an NbOI2-type monolayer of NbOCl2, at +2% strain along the halogen-bridged axis with the other axis held, uniform polarization reversal at fixed lattice / LDA (remark: not checked against measurements) / switching barrier: 1.82 meV per 8-atom cell